HSE gives a neutral In-on-Ga antisite in Hf2Pd2Cu2InGa in P-4m2 (32-atom cell) a density of states within about 0.4 eV of the Fermi level of 0.276 states/eV per atom. HSEsol predicts that Re substituting for Au in NbAu2 in P6/mmm (8.33% Re) has a density of states within about 0.4 eV of the Fermi level of 0.397 states/eV per atom. GGA-PBEsol predicts that the neutral hafnium vacancy in HfIrIn in No. 189 (27 atoms/cell) has a density of states within about 0.4 eV of the Fermi level of 0.566 states/eV per atom. BEEF-vdW gives substitutional molybdenum on the titanium site in Ti₂ZnN MAX phase (sublattice concentration 1/16) a density of states within about 0.4 eV of the Fermi level of 0.556 states/eV per atom.